Computed values

r2SCAN+D3(BJ)-ATM gives a neutral vacancy on the palladium sublattice (site 4 of 7) in In3Pd13 (#38) (32-atom cell, Pd-rich) a defect formation energy of 1.47 eV.

r²SCAN gives Pd2YSb (11-20) (#194) (11.3 Å film) an E_vac − E_F of 4.07 eV.

PET-OMat-S (machine-learned potential) predicts that a neutral Ni-on-Cr antisite in Cr2Ir9Ni (P4/mmm) (48-atom cell, from the pure elements) has a defect formation energy of 1.14 eV.

vdW-DF-cx gives Co2Fe (#160) an electronic density of states near the Fermi level (within about 0.4 eV) of 1.151 states/eV per atom, a spin polarisation of the electronic states near the Fermi level of -44.77 % and a maximum spin magnetic moment on a single atom of 2.679 Bohr magnetons.

r2SCAN+D4 predicts that cesium replacing potassium in K2P2O5F2 (#15) (1 in 8) (remark: doubtful: the cell isn't fully relaxed) has a substitution energy of 0.28 eV.

vdW-DF3-opt1 gives the (110) surface of Ru2PtNiAl4 (P4/mmm) (10.6 Å film) an E_vac − E_F of 5.05 eV.

HSE06 predicts that Pt substituting for Ni in ilmenite NiTiO3 (R-3) (1 in 8) (remark: not the ground state; doubtful) has a computed largest E_g near the Fermi energy of 1.788 eV.

PBEsol predicts that the (010) surface of KNO2 (P21/c) (9.5 Å film) has an electron affinity χ of 2.96 eV.

N12 predicts that ordered Hf0.5Zr0.5As0.5P0.5 (11-20) (#160) (3.7 Å film) has an electronic density of states near the Fermi level (within about 0.2 eV) of 0.677 states/eV per atom.

r²SCAN gives Mo3P (#121) an electronic density of states near the Fermi level (within about 0.4 eV) of 0.669 states/eV per atom.

r²SCAN predicts that ScLa2Ge2 (#127) has a formation energy per atom of -0.89 eV per atom.

r²SCAN gives Cu3Co2Zr3 (#157) a cell length a of 6.613 angstrom and a unit-cell parameter c of 3.290 angstrom.